Calculated properties

Within DFT (r2SCAN), Ba2LaAg6 (P6/mmm, #191) is found to have a reflectivity at 450 nm of 48 %, a reflectivity at 550 nm of 57 %, a reflectivity at 633 nm of 57 % and a reflectivity at 650 nm of 57 %.
TbMnGe (Pnma) was studied in DFT (r2SCAN), where its Ge 4p electron count per atom (filled states) equals 3.4 and its mean energy of the filled germanium 4p states measured from the Fermi level equals -2.76 eV.
Within DFT (r2SCAN), ScZrPtZn (Pmmm) is found to have an E_f of -0.77 eV per atom.
C22H28K2O14 (P-1, #2) was studied in r²SCAN+rVV10, where its d_NN(H–O) equals 0.97 angstrom, its d_NN(H–C) equals 1.08 angstrom, its d_NN(C–O) equals 1.23 angstrom, its minimum C–C interatomic distance equals 1.38 angstrom and its d_NN(K–O) equals 2.68 angstrom.
Within DFT (r2SCAN), SrAg5In (I-4m2) is found to have a principal component of the electric field gradient at the strontium site of -1.66 ×10²¹ V/m², a η_Q(Sr) of 0.00, a Sr quadrupolar coupling constant C_Q (absolute value) of 12.3 MHz, a highest NQR transition frequency for Sr of 2.04 MHz, a principal component of the electric field gradient at the indium site of -2.35 ×10²¹ V/m² and a η_Q(In) of 0.00.
La2CoAl8 (P4/mmm, #123) was studied in DFT (r2SCAN), where its avg. Bader charge (La) equals 0.90 e, its avg. Bader charge (Co) equals -3.14 e and its avg. Bader charge (Al) equals 0.17 e.
silver tetrafluoroaurate (AgAuF4) (I4/mcm, #140) was studied in DFT (r2SCAN), where its electron effective mass equals 1.90 m₀.
Within r²SCAN+rVV10, CsSb2Se4 (P-1, #2) is found to have an E_f of -0.61 eV per atom.
Within DFT (r2SCAN), Er3NiAl3Ge2 (P-62m) is found to have a bulk modulus of 98 GPa.
PdAu2Zn (P4/mmm) was studied in DFT (r2SCAN), where its plasma energy ħω_p equals 5.09 eV, its rms band velocity at the Fermi level equals 9.37 ×10⁵ m/s, its product of electrical resistivity ρ and carrier mean free path λ equals 19.0 ×10⁻¹⁶ Ω m², its smallest intraband plasma frequency equals 3.92 eV, its maximum Drude plasma frequency equals 5.58 eV and its product of bulk resistivity and mean free path (ρ_0λ) along the optimal axis equals 16.0 ×10⁻¹⁶ Ω m².
Mg14CoCrO16 (P4/mmm, #123) was studied in r²SCAN+U, where its DOS at E_F equals 0.045 per eV per atom.
Within r²SCAN+rVV10, NaAg5Br8 (I-4) is found to have a DOS at E_F of 0.70 per eV per atom.